DFT results

| compound | symmetry | case | functional | remark | work function [eV] |
|---|---|---|---|---|---|
| manganese iridium cobalt germanide (Mn$_{2}$IrCoGe$_{2}$) | P$\bar{6}$m2 | (11$\bar{2}$0) surface plane, 4.1 Å film | DFT-PBEsol | - | 4.71 |
| WAs | P63mc | (10-10) surface, 5.2 Å film | DFT (LDA) | - | 5.01 |
| PtIrGeSi (010) surface | P2$_{1}$/m | 3.6 Å film | DFT (LDA) | - | 4.81 |
| ZrTiSn$_{2}$ intermetallic | Pmn2$_{1}$ | (100) surface plane, 6.3 Å film | DFT-r2SCAN | - | 3.99 |
| hafnium zirconium tantalum sulfide (HfZrTaS$_{6}$) | - | neutral vacant S site (next to 1 Hf and 2 Ta) in a sheet, 27-atom cell | DFT-PBE | - | 5.20 |
| zirconium titanium vanadium nitride (ZrTiVN$_{3}$) | P3m1 | (11$\bar{2}$0) surface plane, 4.6 Å film | DFT-r2SCAN | - | 3.00 |
| Co2B | I4/mcm | (101) surface, 6.4 Å film | DFT-PBEsol | - | 4.82 |
| HfZrSe2Te2 | Pm | sheet, 1 layer | DFT-PBE | doubtful | 4.32 |